Simulation summary

formula, system, method, remark, result
amorphous Al2O3 with 7.2×10¹⁴ OH/cm², "reaction [C4H7O2]* + Mo(CO)6 → [C4H7O2]Mo(CO)5* + CO at a full inhibitor layer of butanoic acid (bound by nPrCOOH + OH* → C4H7O2* + H2O; 4.5 per nm²), less one molecule per cell,, cell footprint 1.11 nm², gas pressure set to 10 Pa", transition-state theory on rev-vdW-DF2//r2SCAN+rVV10, not checked against measurements; an unconfirmed saddle; one patch of a glass that a learned potential made; the reference layer relaxed to a lower form; the slab has a lower form; with estimated vibrations, Arrhenius Ea of the reaction from the adsorbed state at 250 °C 1.62 eV; log10 of the forward rate constant from the adsorbed state (s⁻¹) at 250 °C -4.2; log10(k_rev/s⁻¹) at 250 °C 8.9; log10 of the reactive sticking coefficient at 250 °C -15.4
non-crystalline Si3N4 with 4.3 surface NH2 and 4.3 surface NH per square nanometer, "reaction [C5H7O2]* + Ru(cymene)(chd) → [C5H7O2]Ru(cymene)* + chd (Ru(cymene)(chd) = (1,3-cyclohexadiene)(p-cymene)ruthenium) at a full inhibitor layer of acetylacetone (enol) (bound by Hacac + NH2* → C5H7O2* + NH3; 3.4 per nm²), less one molecule per cell,, cell footprint 1.16 nm², gas pressure set to 10 Pa", transition-state theory on r2SCAN+rVV10, "not checked against measurements; crowded by its periodic images; from a constrained structure, not a true saddle; its edge-sharing tetrahedra may be unusually reactive; one patch of a glass that a learned potential made; the products lie above the transition state; the slab has a lower form; with estimated vibrations", Arrhenius Ea of the reaction from the adsorbed state at 250 °C 2.67 eV; log10(ν / s⁻¹) of the reaction out of the adsorbed state at 250 °C 14.2; log10 of the forward rate constant from the adsorbed state (s⁻¹) at 250 °C -11.4
bare Ru(0001), "reaction Ru(PhEt)(Et-chd) → Ru(PhEt)* + Et-chd* (Ru(PhEt)(Et-chd) = (1-ethyl-1,4-cyclohexadiene)(ethylbenzene)ruthenium) at a full inhibitor layer of ethanol (bound by EtOH → C2H5O* + ½ H2; 5.7 per nm²), less one molecule per cell,, 1.57 nm² cell, gas at 10 Pa", transition-state theory on rev-vdW-DF2//r2SCAN+rVV10, "not checked against measurements; from a constrained structure, not a true saddle; the inhibitors move aside, over an unknown barrier; the top may be a constrained point on the way into the layer; with estimated vibrations", "Arrhenius Ea of the reaction from the adsorbed state at 250 °C 1.93 eV; log10 of the forward rate constant from the adsorbed state (s⁻¹) at 250 °C -5.0; log10(k_rev/s⁻¹) at 250 °C 8.2; log10 of the one-way (forward) rate per site in s⁻¹ at 250 °C, with no reverse reaction -15.8"
amorphous HfO2 with 6.7×10¹⁴ OH/cm², "reaction O-H* + MoCl5 → O-MoCl4* + HCl at a full inhibitor layer of 3-hexyne (bound by hexyne + H* → C6H11*; 2.5 per nm²), cell footprint 1.19 nm², gas pressure set to 10 Pa", transition-state theory on optB88-vdW//r2SCAN+rVV10, "not checked against measurements; an unconfirmed saddle; one patch of a glass that a learned potential made; the adsorbed precursor is ionized, so this holds only at about one per cell; with estimated vibrations", Arrhenius Ea of the reaction from the adsorbed state at 400 °C 0.84 eV; log10 of the forward rate constant from the adsorbed state (s⁻¹) at 400 °C 5.6
pristine W(110), "reaction HfI4 → HfI3* + I* at a full inhibitor layer of ethanol (bound by EtOH → C2H5O* + ½ H2; 6.7 per nm²), less one molecule per cell,, cell footprint 1.48 nm², gas pressure set to 10 Pa", transition-state theory on optB88-vdW//r2SCAN+rVV10, "not checked against measurements; a lower path may exist; from a constrained structure, not a true saddle; the inhibitors move aside, over an unknown barrier; the reference layer relaxed to a lower form; the top may be a constrained point on the way into the layer; with estimated vibrations", "Arrhenius Ea of the reaction from the adsorbed state at 250 °C 0.78 eV; log10 of the forward rate constant from the adsorbed state (s⁻¹) at 250 °C 5.4; log10(k_rev/s⁻¹) at 250 °C 12.4; log10 of the one-way (forward) rate per site in s⁻¹ at 250 °C, with no reverse reaction -3.3"
amorphous TiO2 with 4.1×10¹⁴ OH/cm², "reaction C2H5O* + H2 → EtOH + H* at a full inhibitor layer of ethanol (bound by EtOH + OH* → C2H5O* + H2O; 4.1 per nm²), cell footprint 1.46 nm², gas pressure set to 10 Pa", transition-state theory on ωB97M-V//r2SCAN+rVV10, r2SCAN+rVV10 missed its lab check on layers' densities and losses; one patch of a glass that a learned potential made, Arrhenius Ea of the reaction from the adsorbed state at 250 °C 1.45 eV; log10 of the forward rate constant from the adsorbed state (s⁻¹) at 250 °C -4.0; log10(k_rev/s⁻¹) at 250 °C 9.5; log10 of the reactive sticking coefficient at 250 °C -16.5
bare Cu(111), "reaction HfCpCl3 → Hf(C5H5)Cl2* + Cl* (HfCpCl3 = trichloro(cyclopentadienyl)hafnium), 0.88 nm² cell, gas at 10 Pa", transition-state theory on rev-vdW-DF2//r2SCAN+rVV10, this method missed its lab check on sticking probabilities, "Arrhenius Ea of the reaction from the adsorbed state at 250 °C 0.09 eV; log10 of the forward rate constant from the adsorbed state (s⁻¹) at 250 °C 11.8; log10(k_rev/s⁻¹) at 250 °C 10.6; log10 of the one-way (forward) rate per site in s⁻¹ at 250 °C, with no reverse reaction 3.4"
amorphous SiO2 with 4.1×10¹⁴ OH/cm², "reaction O-H* + Ru(EtCp)(dmpd) → O-Ru(EtCp)* + Hdmpd (Ru(EtCp)(dmpd) = (2,4-dimethylpentadienyl)(ethylcyclopentadienyl)ruthenium) at a full inhibitor layer of bis(dimethylamino)dimethylsilane (bound by SiMe2(NMe2)2 + H* → SiC4H12N* + C2H7N; 2.1 per nm²), cell footprint 1.45 nm², gas pressure set to 10 Pa", transition-state theory on r2SCAN+rVV10, not checked against measurements; one patch of a glass that a learned potential made; the slab has a lower form; with estimated vibrations, Arrhenius Ea of the reaction from the adsorbed state at 250 °C 1.18 eV; log10(ν / s⁻¹) of the reaction out of the adsorbed state at 250 °C 13.5; log10 of the forward rate constant from the adsorbed state (s⁻¹) at 250 °C 2.1; log10(k_rev/s⁻¹) at 250 °C 11.0; Arrhenius activation energy for desorption of the gaseous product at 250 °C 1.41 eV; log10(ν_des / s⁻¹) of the gaseous product at 250 °C 19.6
bare TiN(100), "reaction MoO2Cl2 → MoO2Cl* + Cl* at a full inhibitor layer of 3-hexyne (bound by hexyne → C6H9* + ½ H2; 2.8 per nm²), less one molecule per cell,, 1.78 nm² cell, gas at 10 Pa", transition-state theory on rev-vdW-DF2//r2SCAN+rVV10, not checked against measurements; its electronic state is in doubt; with estimated vibrations, "Arrhenius Ea of the reaction from the adsorbed state at 400 °C 0.77 eV; log10 of the forward rate constant from the adsorbed state (s⁻¹) at 400 °C 7.4; log10(k_rev/s⁻¹) at 400 °C 12.2; log10 of the one-way (forward) rate per site in s⁻¹ at 400 °C, with no reverse reaction 4.2"
clean TiSi2(001) with the C54 structure, "reaction RuCpEt(CO)2 → C9H9O2Ru* + H* (by C-H scission; RuCpEt(CO)2 = dicarbonyl(cyclopentadienyl)(ethyl)ruthenium), cell footprint 1.57 nm², gas pressure set to 10 Pa", transition-state theory on rev-vdW-DF2//r2SCAN+rVV10, this method missed its lab check on sticking probabilities; includes a rearrangement of the surface; the adsorbed molecule has a nearly broken bond; the slab has a lower form; with estimated vibrations, Arrhenius Ea of the reaction from the adsorbed state at 250 °C 0.65 eV; log10 of the forward rate constant from the adsorbed state (s⁻¹) at 250 °C 6.4
pristine Mo(110), "reaction MoO2Cl2 → MoO2Cl* + Cl* at a full inhibitor layer of aniline (bound by aniline → C6H6N* + ½ H2; 2.6 per nm²), less one molecule per cell,, cell footprint 1.54 nm², gas pressure set to 10 Pa", transition-state theory on optB88-vdW//r2SCAN+rVV10, not checked against measurements; with estimated vibrations, "Arrhenius Ea of the reaction from the adsorbed state at 400 °C 0.20 eV; log10 of the forward rate constant from the adsorbed state (s⁻¹) at 400 °C 11.7; log10(k_rev/s⁻¹) at 400 °C 12.7; log10 of the one-way (forward) rate per site in s⁻¹ at 400 °C, with no reverse reaction 4.2"
"amorphous WO3 with an OH density of 4.1 nm⁻², as a model of native W oxide", "reaction O-H* + HfCl4 → O-HfCl3* + HCl at a full inhibitor layer of acetic acid (bound by AcOH + OH* → C2H3O2* + H2O; 3.4 per nm²), less one molecule per cell,, cell footprint 1.46 nm², gas pressure set to 10 Pa", transition-state theory on rev-vdW-DF2//r2SCAN+rVV10, not checked against measurements; a structure isn't fully relaxed; one patch of a glass that a learned potential made; with estimated vibrations, Arrhenius Ea of the reaction from the adsorbed state at 250 °C 0.89 eV; log10 of the forward rate constant from the adsorbed state (s⁻¹) at 250 °C 4.5
amorphous Ta2O5 with 4.7×10¹⁴ OH/cm², "reaction O-H* + MoO2Cl2 → O-MoO2Cl* + HCl at a full inhibitor layer of butylphosphonic acid (bound by BuPO3H2 + OH* → PC4H10O3* + H2O; 4.7 per nm²), less one molecule per cell,, cell footprint 1.27 nm², gas pressure set to 10 Pa", transition-state theory on r2SCAN+rVV10, not checked against measurements; one patch of a glass that a learned potential made; the reference layer relaxed to a lower form; the slab has a lower form; with estimated vibrations, Arrhenius Ea of the reaction from the adsorbed state at 400 °C 1.92 eV; log10(ν / s⁻¹) of the reaction out of the adsorbed state at 400 °C 13.2; log10 of the forward rate constant from the adsorbed state (s⁻¹) at 400 °C -1.1; log10(k_rev/s⁻¹) at 400 °C 7.4; log10 of the reactive sticking coefficient at 400 °C -10.0
bare Ir(111), "reaction Ru(tmm)(CO)3 → C7H5O3Ru* + H* (by C-H scission; Ru(tmm)(CO)3 = tricarbonyl(trimethylenemethane)ruthenium), 1.02 nm² cell, gas at 10 Pa", transition-state theory on r2SCAN+rVV10, this method missed its lab check on sticking probabilities; the adsorbed molecule has a nearly broken bond; with estimated vibrations, Arrhenius Ea of the reaction from the adsorbed state at 250 °C 0.51 eV; log10(ν / s⁻¹) of the reaction out of the adsorbed state at 250 °C 13.0; log10 of the forward rate constant from the adsorbed state (s⁻¹) at 250 °C 8.0
"hydroxylated monoclinic ZrO2(-111), with 4.5 bridging OH per nm²", "reaction O-H* + Zr(NMe2)4 → O-Zr(NMe2)3* + HNMe2 (Zr(NMe2)4 = tetrakis(dimethylamido)zirconium), 1.33 nm² cell, gas at 10 Pa", transition-state theory on rev-vdW-DF2//r2SCAN+rVV10, this method missed its lab check on sticking probabilities; a lower path may exist; includes a rearrangement of the surface, Arrhenius Ea of the reaction from the adsorbed state at 250 °C 0.37 eV; log10 of the forward rate constant from the adsorbed state (s⁻¹) at 250 °C 9.8